{"compound": "ordered Cs0.5K0.5F", "space_group": "P4/mmm, tetragonal", "system": "at the lattice parameters of CsRbF2", "method": "GW (G0W0@PBE)", "theoretical lowest direct bandgap [eV]": 8.136}
{"compound": "Cd2 Ni1 O6 W1", "space_group": "R-3, rhombohedral", "method": "PBE+U", "formation energy from the elements [eV atom⁻¹]": -1.7}